Simulation summary

Σ5 [001]-axis symmetric tilt grain boundary with (210) boundary plane in fcc Ir, pulled along its normal at 0 K with the lateral lattice held, 30-site bicrystal 3.9 Å across at its narrowest with boundaries 13 Å apart, 450 eV cutoff, strain counted from the clean bicrystal's length, tension positive
functional: DFT (PBEsol)
remark: not fully relaxed; a rearranged structure's, as it has already given way in part
normal stress (at 21% strain): 15.4 GPa

polar orthorhombic ZrO2 (Pca2₁) with N on 3.12% of anion sites, charge-compensated by vacancies on 1.56% of O sites, clamped to the polar phase's (001) plane at 0% biaxial strain, in its own lowest orientation, Zr32O61N2 cell
functional: r2SCAN meta-GGA
remark: not checked against measurements
shortest edge of the pseudocubic cell: 5.075 Å
middle edge of the pseudocubic cell: 5.115 Å
longest edge of the pseudocubic cell: 5.281 Å

non-crystalline In–Ga–Zn oxide with [In]:[Ga]:[Zn] = 10:1:1, O atom (neighbours Zn at 1.86 Å (which has 3 O), In at 2.12 Å (4 O), In at 2.15 Å (6 O); 2.6 Å from the defect) at an O vacancy with one H 2.6 Å away (charge -1; as H on metal; the missing O was bonded to 3 In; the metals nearest to the vacant site are In at 1.9 Å, In at 2.2 Å, In at 2.3 Å, In at 2.9 Å and Zn at 3.2 Å)
functional: LAK ΔSCF on r2SCAN geometries
remark: not checked against measurements; a learned potential made the glass; it may ionize in a larger cell; metals trap two of the electrons, and in HSE06 such forms are almost never as stable as charge +1; without the cell's charged background, about 0.2 eV higher per unit of positive charge
core-level O 1s binding-energy shift (relative to its element's mean in the defect-free film): -0.65 eV

SiCl* on CsCl-structured RuSi(110), Ru/Si-terminated, precovered with 6.2 P nm⁻², 0.97 nm² cell
functional: rev-vdW-DF2
shortest bond from adsorbate Si to surface Si: 2.28 Å
shortest bond from adsorbate Si to surface Ru: 2.38 Å
Si-Cl bond length within the adsorbate: 2.06 Å

solid Fe(C5H3BrI)(C5H5) (C5H3BrI has SMILES Brc1c[cH-]cc1I), molecular crystal, space group P212121, 4 formula units per primitive cell
functional: PBE0-D4//rev-vdW-DF2
remark: the same calculation in rev-vdW-DF2 missed its lab check on differences between like compounds; melting and decomposition are ignored; this method overstates metal-organics' vapor pressures, on average over tenfold
log10 of the vapor pressure in Pa (25 °C): 0.0
log10 of the vapor pressure in Pa (50 °C): 1.2
log10 of the vapor pressure in Pa (100 °C): 3.1
log10 of the vapor pressure in Pa (150 °C): 4.6
sublimation temperature at a vapor pressure of 1 Torr: 345 K

baddeleyite (O2Zr), nitrogen in an interstitial position, net spin 1 μB at charge -2 and 0 μB at charge -3
functional: DD-r2SCAN
remark: one charge is never the lowest (negative U); such values missed their lab check
emission width at 0 K (electron capture at charge -2): 0.49 eV

As on Ga's site with added H near the interface of Al2O3 on cation-terminated In0.5Ga0.5As(001), 3.1 Å into the In0.5Ga0.5As from interface 1, the upper cation-terminated (001) face of In0.5Ga0.5As against Al2O3
functional: r2SCAN meta-GGA
remark: one site in one model; one charge is only metastable; its depth differs with its charge; the same calculation in HSE06 missed its lab check
transition level above valence band of In0.5Ga0.5As (0/-1): 0.52 eV

Os in P63/mmc, hexagonal, vacancy-mediated magnesium diffusion, on Os's site, paired with a vacancy of Os
functional: RPBE on r2SCAN geometries
remark: not checked against measurements
migration barrier (within the (001) plane): 2.97 eV
upper bound on the migration barrier (in all three dimensions): 3.08 eV
top of the highest hop in which the guest moves (above the lowest guest-vacancy pair): 0.98 eV
solute-vacancy binding energy (positive if they attract): 0.37 eV

bilayer of α-In2Se3-type Ga2Te3 (fourfold side up) on α-In2Se3-type Ga2Te3 (fourfold side down) in AbBcA BcAaB stacking, sites lettered from the bottom, anions in capitals
functional: rev-vdW-DF2
remark: not checked against measurements; rough, as the gap is nearly or fully closed; a layer's own planes slip at some shifts, so it may keep its form only by symmetry; a negative gap means that bands overlap
calculated band gap: -0.02 eV

SiH3SiHSiH3–H bond-breaking step Si3H8* → SiH3SiHSiH3* + H* on Si-terminated NbSi2(10-12) with 7.8 CH3 nm⁻² preadsorbed, 1.53 nm² cell
functional: harmonic transition-state theory on r2SCAN+rVV10//rev-vdW-DF2
remark: the same calculation in rev-vdW-DF2 missed its lab check on clean surfaces' barriers; the surface itself rearranges; it may split as it lands; the barrier may be too high, as the path starts above the reactants' lowest state; the layer rearranges into a higher form than its reference, and a lower one may exist; may include a further rebuilding of the surface
log10 of the forward rate constant in s⁻¹ (200 °C): -5.4
log10 of the forward rate constant in s⁻¹ (300 °C): -2.7
log10 of the forward rate constant in s⁻¹ (400 °C): -0.8

decomposition of N,N′-dimethylacetamidinate (Me-amd*) to CH3NC(CH3)NCH2* + H* on Cu(111), Me-amd: N,N'-dimethylacetamidinate
functional: RPBE//rev-vdW-DF2
activation barrier from the adsorbed reactant: 1.39 eV

amorphous gallium-zinc oxide (2:1 Ga:Zn), O atom (bonded to 2 Ga and 1 Zn; 3.36 Å from the defect) at an O vacancy (charge 0; the missing O was bonded to 2 Ga and 1 Zn; nearest metals Ga at 1.4 Å, Ga at 1.5 Å, Zn at 2.1 Å, Zn at 3.1 Å and Ga at 3.1 Å)
functional: HSE06 on r2SCAN geometries
remark: such values missed their lab check; a learned potential made the glass
quadrupole coupling C_Q of ¹⁷O: 6.02 MHz

HfO2 in Pca21, orthorhombic, carbon atom occupying an oxygen lattice site, on the O site with 4 Hf neighbours at a mean 2.18 Å, net spin 1 μB at charge +5 and 0 μB at charge +4
functional: HISS
remark: it has rearranged away from the named sites; one charge is never the lowest (negative U); an unsure charge correction; a lower structure may be missing; such values missed their lab check
emission width at 0 K (electron capture at charge +5): 0.68 eV

amorphous Ta2O5, one Ne atom
functional: r2SCAN+rVV10
remark: not checked against measurements; a learned potential made the glass
solution energy at the lowest site (from the free gas, negative if bound, median over 5 cells): -0.13 eV
solution energy at the lowest site with zero-point energy (from the free gas, negative if bound, median over 5 cells): -0.11 eV

O2 on fluorinated rutile GeO2(110) (5.6 terminal F and 5.6 bridging F per nm²), coverage 0.93 per nm², intact
functional: RPBE-D3//r2SCAN+rVV10
remark: not checked against measurements; depends on the slab's thickness
adsorption energy (negative if bound): -0.08 eV

substrate-free Hf0.5Zr0.5O2 film with a thickness of 10 cation layers, cut parallel to the (111) plane of the polar Pca21 crystal, polar axis c, Hf and Zr in alternate planes, bare
functional: r2SCAN+rVV10
remark: not checked against measurements
mean cation Bader charge in cation layer 1 (counted from the polarization's positive face): 2.64 e
mean cation Bader charge in cation layer 2 (counted from the polarization's positive face): 2.67 e
mean cation Bader charge in cation layer 3 (counted from the polarization's positive face): 2.67 e
mean cation Bader charge in cation layer 4 (counted from the polarization's positive face): 2.67 e
mean cation Bader charge in cation layer 5 (counted from the polarization's positive face): 2.67 e
mean cation Bader charge in cation layer 6 (counted from the polarization's positive face): 2.67 e

O dangling bond (backed by one Si) with added H near the interface of SiO2 on Si(001) under 1.5% biaxial tension, 5.4 Å into the amorphous SiO2 from interface 1
functional: HSE06 hybrid DFT
remark: one site in one model
net spin moment (charge state 0): 0.00 μB

bond scission in Co(CO)3(NO)* to give Co(CO)3* and NO* on Si-terminated CoSi2(111) with a pre-existing H adlayer of 8.1 atoms per nm², 1.12 nm² cell
functional: optB88-vdW//rev-vdW-DF2
remark: the same calculation in rev-vdW-DF2 missed its lab check on clean surfaces' barriers; the layer rearranges into a lower form than its reference; counts from the reactant's rearranged layer; the top may be too high, as its layer is in a higher form than the reactant's; DFT didn't follow the whole path
activation barrier from the adsorbed reactant: 0.35 eV

the reaction 92/5 Ti5Si3(s) + Ti(N(CH3)2)4(g) → 69/5 Ti5Si4(s) + 12 TiH2(s) + 8 TiC(s) + 4 TiN(s)
functional: r2SCAN+rVV10//rev-vdW-DF2
remark: this method missed its lab check, putting depositions too far uphill
electronic reaction energy: -29.74 eV
reaction free energy with each gas at 1 bar (200 °C): -28.41 eV
reaction free energy with each gas at 1 bar (300 °C): -27.74 eV
reaction free energy with each gas at 1 bar (400 °C): -27.05 eV

NTa2 in P-3m1, trigonal, suspended (0001)-oriented film, 1.47 nm in thickness,, 9 atomic layers, both faces Ta-terminated and cut 1.26 Å above the next N layer, 300 K, current along [11-20]
functional: r2SCAN meta-GGA
remark: not checked against measurements
ballistic conductance per width: 8.52 G₀/nm
ballistic conductance per cross-sectional area: 0.449 ×10¹⁵ S/m²
ratio to the bulk's ballistic conductance per area: 0.639
ratio to the bulk's conductivity (at the same constant relaxation time): 0.466

reaction Rh(Me-amd)(CO)2* → Rh(Me-amd)(CO)* + CO* on Rh(111) precovered with 15.9 Zn per nm², 1.57 nm² cell, Me-amd: N,N'-dimethylacetamidinate
functional: rev-vdW-DF2
remark: this method missed its lab check on clean surfaces' barriers; the barrier may be too high, as the path starts above the reactants' lowest state
activation barrier from the adsorbed reactant: 0.92 eV
energy of the transition state relative to the gas-phase reactant: -0.40 eV
energy of the transition state less that on the clean surface, both relative to the gas: 2.97 eV

NTi in Fm-3m, cubic, Re impurity, rich limits set by the pure elements or spontaneous vacancies, ignoring other compounds
functional: r2SCAN meta-GGA
remark: not checked against measurements
equilibrium activation energy of diffusion as an interstitial, from its most stable site (Ti-rich): 8.42 eV
equilibrium activation energy of diffusion as an interstitial, from its most stable site (N-rich): 10.63 eV

Pb2ZrTiO6 in R3m, Ir on Pb's site, on the 3a site with 9 O neighbours at a mean 2.77 Å
functional: HSE06 hybrid DFT
remark: a lower state may be missing; spin-orbit coupling matters here, and is left out; less sure for a partly filled d or f shell; a charge may not be stable; the host's gap is unsure
transition level above valence band (+2/+1): 1.34 eV
transition level below conduction band (+2/+1): 2.58 eV
transition level above valence band (+1/0): 1.51 eV
transition level below conduction band (+1/0): 2.41 eV

4H-CSi in P63mc, hexagonal, pair made of a magnesium atom occupying a silicon lattice site and a sulfur atom occupying a carbon lattice site, 4H polytype, charge +1, spin 1/2, on the quasi-cubic site of C and the quasi-cubic site of Si, about C1 symmetry, nucleus: Mg with 4 C at 2.02 to 2.57 Å and 1 S at 2.36 Å, part of the defect, 2.1 Å from the atom with the most spin
functional: PBEsol on HSE06 geometries
quadrupole coupling eQVzz/h of ²⁵Mg: -17.6 MHz
net spin on the atom (in its Voronoi cell): 0.044 electrons